First-principles data

crystal	symmetry	theory	result
Ba$_{2}$GeSbSe$_{5}$	Cmc2$_{1}$, orthorhombic	r2SCAN+rVV10	EFG V$_{zz}$ (Ge) -6.04 ×10²¹ V/m²; EFG asymmetry (Ge) 0.66; abs(C$_{Q}$) for Ge 28.6 MHz; maximum germanium nuclear quadrupole resonance (NQR) frequency 4.60 MHz; EFG V$_{zz}$ (Sb) -16.0 ×10²¹ V/m²; EFG asymmetry (Sb) 0.31
Y$_{2}$CSe	P6$_{3}$/mmc, hexagonal	r2SCAN	EFG V$_{zz}$ (Y) 0.61 ×10²¹ V/m²; EFG asymmetry (Y) 0.00; EFG V$_{zz}$ (C) 0.35 ×10²¹ V/m²; EFG asymmetry (C) 0.00; EFG V$_{zz}$ (Se) 5.11 ×10²¹ V/m²; EFG asymmetry (Se) 0.00
Ba$_{3}$LaCd$_{4}$	P4/mmm, tetragonal	r2SCAN	EFG V$_{zz}$ (La) 8.24 ×10²¹ V/m²; EFG asymmetry (La) 0.00; abs(C$_{Q}$) for La 41.1 MHz; maximum lanthanum nuclear quadrupole resonance (NQR) frequency 8.80 MHz
PbIn2Br4	C2/m	r2SCAN+rVV10	EFG V$_{zz}$ (Pb) 9.36 ×10²¹ V/m²; EFG asymmetry (Pb) 0.07; EFG V$_{zz}$ (In) -1.91 ×10²¹ V/m²; EFG asymmetry (In) 0.16; abs(C$_{Q}$) for In 35.6 MHz; maximum indium nuclear quadrupole resonance (NQR) frequency 5.93 MHz
CsTlSn$_{2}$Cl$_{6}$	C2/c, monoclinic	r2SCAN+rVV10	EFG V$_{zz}$ (Cs) -4.58 ×10²¹ V/m²; EFG asymmetry (Cs) 0.32; abs(C$_{Q}$) for Cs 0.380 MHz; maximum cesium nuclear quadrupole resonance (NQR) frequency 0.081 MHz; EFG V$_{zz}$ (Tl) -11.4 ×10²¹ V/m²; EFG asymmetry (Tl) 0.13
Sc$_{2}$Co$_{21}$B$_{6}$	Fm$\bar{3}$m, cubic	r2SCAN	EFG V$_{zz}$ (Sc) 0.00 ×10²¹ V/m²; EFG V$_{zz}$ (B) 0.30 ×10²¹ V/m²; EFG asymmetry (B) 0.00; abs(C$_{Q}$) for B 0.298 MHz; maximum boron nuclear quadrupole resonance (NQR) frequency 0.149 MHz
Ag$_{3}$AsS$_{4}$	P$\bar{4}$3n, cubic	r2SCAN	EFG V$_{zz}$ (Ag) 13.7 ×10²¹ V/m²; EFG asymmetry (Ag) 0.00; EFG V$_{zz}$ (As) 0.00 ×10²¹ V/m²; EFG V$_{zz}$ (S) 19.7 ×10²¹ V/m²; EFG asymmetry (S) 0.00; abs(C$_{Q}$) for S 33.1 MHz
Sc2Ni2In	Cmmm	r2SCAN	EFG V$_{zz}$ (Sc) -1.44 ×10²¹ V/m²; EFG asymmetry (Sc) 0.47; abs(C$_{Q}$) for Sc 7.65 MHz; maximum scandium nuclear quadrupole resonance (NQR) frequency 1.60 MHz; EFG V$_{zz}$ (Ni) 6.02 ×10²¹ V/m²; EFG asymmetry (Ni) 0.83
Ca4RuO6	R-3c	r2SCAN	EFG V$_{zz}$ (Ru) -19.1 ×10²¹ V/m²; EFG asymmetry (Ru) 0.00; abs(C$_{Q}$) for Ru 212 MHz; maximum ruthenium nuclear quadrupole resonance (NQR) frequency 63.7 MHz; EFG V$_{zz}$ (O) 5.91 ×10²¹ V/m²; EFG asymmetry (O) 0.51
CrP$_{2}$O$_{7}$	C2, monoclinic	r2SCAN+U	EFG V$_{zz}$ (Cr) -7.29 ×10²¹ V/m²; EFG asymmetry (Cr) 0.16; abs(C$_{Q}$) for Cr 26.5 MHz; maximum chromium nuclear quadrupole resonance (NQR) frequency 13.3 MHz; EFG V$_{zz}$ (P) 4.53 ×10²¹ V/m²; EFG asymmetry (P) 0.41
Ca$_{2}$PdSb$_{2}$	C2/m, monoclinic	r2SCAN+rVV10	EFG V$_{zz}$ (Pd) 2.97 ×10²¹ V/m²; EFG asymmetry (Pd) 0.77; abs(C$_{Q}$) for Pd 47.5 MHz; maximum palladium nuclear quadrupole resonance (NQR) frequency 13.0 MHz
BaNiPdSn2	I-4m2	r2SCAN	EFG V$_{zz}$ (Ba) -5.73 ×10²¹ V/m²; EFG asymmetry (Ba) 0.00; abs(C$_{Q}$) for Ba 32.7 MHz; maximum barium nuclear quadrupole resonance (NQR) frequency 16.3 MHz; EFG V$_{zz}$ (Pd) 3.37 ×10²¹ V/m²; EFG asymmetry (Pd) 0.00